Computed values

PPdSi (C2/m) was studied in r²SCAN, where its real permittivity ε′ at 633 nm equals 10 and its imaginary permittivity ε″ at 633 nm equals 15. Al₇Au₃Pr (R3̄c) was studied in r²SCAN, where its real permittivity ε′ at 633 nm equals 5.3 and its imaginary permittivity ε″ at 633 nm equals 32.